PBEsol gives LuYO3 in P3m1 a calculated E_g of 4.2 eV.